Simulation summary

aluminum vanadate (Pnnm, orthorhombic) was studied in r2SCAN, where its magnetic moment equals 0.0 μB/atom.
Within r2SCAN, NaFe2Pd3 (P6/mmm, hexagonal) is found to have a magnetic moment of 1.3 μB/atom.
Within PBE, Cs3SbS3 (R3c, rhombohedral) is found to have a magnetic moment of 0.0 μB/atom.
β-tin (I4_1/amd, tetragonal) was studied in PBE, where its magnetic moment equals 0.0 μB/atom.
Within r2SCAN, ZrTiTaB6 (P6mm, hexagonal) is found to have a magnetic moment of 0.0 μB/atom.
Within optB86b-vdW, Pa2Ag (R-3m) is found to have a magnetic moment of 0.0 μB/atom.
Within r2SCAN, Co6AsP2 (Amm2, orthorhombic) is found to have a magnetic moment of 0.0 μB/atom.
Within r2SCAN, Th7Ni3 (P6_3mc, hexagonal) is found to have a magnetic moment of 0.0 μB/atom.
Rh8Hg2Cd3Sn3 (Pm-3m, cubic) was studied in r2SCAN, where its magnetic moment equals 0.0 μB/atom.
Within r2SCAN, GdThN2 (R-3m, rhombohedral) is found to have a magnetic moment of 0.0 μB/atom.
Within PBEsol, SrCaCuH6 (P4/nmm, tetragonal) is found to have a magnetic moment of 0.0 μB/atom.
Within PBE, Gd2NiZn3 (Pmc2_1, orthorhombic) is found to have a magnetic moment of 0.0 μB/atom.
Within r2SCAN, UCo4B (P6/mmm, hexagonal) is found to have a magnetic moment of 0.2 μB/atom.
Within PBE, ZrBr (P-3m1) is found to have a magnetic moment of 0.0 μB/atom.
Ni6H (R-3, rhombohedral) was studied in r2SCAN, where its magnetic moment equals 0.5 μB/atom.
Within r2SCAN, SiO2N (R-3) is found to have a magnetic moment of 0.0 μB/atom.